Crystal  Symmetry  Functional  Result
Ti7O6N3  P-31m  DFT-r2SCAN  density 4.82 g/cm³; energy above competing phases 13 meV/atom; cohesive energy 6.71 eV/atom; states at Fermi level 0.42 per eV per atom
PbSn<sub>2</sub>GeTe<sub>4</sub>  #160  r²SCAN+rVV10  density 6.83 g/cm³; energy above competing phases 23 meV/atom; cohesive energy 3.25 eV/atom
NaFe<sub>7</sub>Co<sub>16</sub>Sn<sub>7</sub>P  #216  DFT-r2SCAN  density 8.83 g/cm³; energy above competing phases 111 meV/atom; cohesive energy 4.28 eV/atom; states at Fermi level 0.14 per eV per atom
Pd<sub>8</sub>Be  #225  DFT-r2SCAN  density 10.92 g/cm³; cohesive energy 4.10 eV/atom; states at Fermi level 1.429 per eV per atom
Ba<sub>2</sub>CaCrO<sub>6</sub>  #225  r²SCAN+U  density 5.56 g/cm³; energy above competing phases 98 meV/atom
CsRu<sub>4</sub>Si<sub>2</sub>As<sub>2</sub>  #123  DFT-r2SCAN  density 7.21 g/cm³; cohesive energy 4.99 eV/atom; states at Fermi level 0.804 per eV per atom
LiGdSiO4  Pnma  DFT-r2SCAN  density 5.31 g/cm³; energy above competing phases 119 meV/atom; cohesive energy 6.19 eV/atom
La<sub>9</sub>Gd<sub>3</sub>OCl<sub>34</sub>  #6  DFT-r2SCAN  density 3.91 g/cm³; energy above competing phases 34 meV/atom; cohesive energy 4.77 eV/atom
CaFe2Sb2(PO4)6  R-3  r²SCAN+U  density 3.61 g/cm³; energy above competing phases -18 meV/atom
InW2N3  P-6m2  r²SCAN+rVV10  density 12.27 g/cm³; energy above competing phases 1 meV/atom; cohesive energy 6.15 eV/atom; states at Fermi level 0.23 per eV per atom
LaNb<sub>3</sub>O<sub>9</sub>  #62  DFT-r2SCAN  density 5.88 g/cm³; energy above competing phases 0 meV/atom; cohesive energy 6.89 eV/atom
Ca<sub>2</sub>HgSn<sub>3</sub>As<sub>2</sub>Se<sub>2</sub>  #164  r²SCAN+rVV10  density 5.73 g/cm³; energy above competing phases 167 meV/atom; cohesive energy 3.52 eV/atom